compound, space group, case, theory, remark, substitution energy [eV]
stannite Cu2HgSnSe4, I-42m, "Mg substituting for Sn, 1 in 4", HSE06 hybrid DFT, doubtful: it includes the strain energy of another functional's geometry, -0.1
Ba3ZrTi2O9, "Amm2, no. 38", "substitutional sulfur on the oxygen site (SO) (next to 1 Ti), on 1 of 18 sublattice sites", DFT-LDA, doubtful: it includes the strain energy of another functional's geometry, 3.9
ScAuAl, "P-62c, no. 190", "substitutional palladium on the gold site (PdAu) (next to 6 Al and 3 Sc), on 1 of 12 sublattice sites", vdW-DF3-opt2, doubtful: it includes the strain energy of another functional's geometry, -0.5